First-principles data

We ran DFT-PBEsol on ScHfCu2 [P4/mmm] (+0.5% [100] uniaxial strain) and found that its lowest optical phonon at the zone centre (negative if imaginary) is 108.2 cm⁻¹.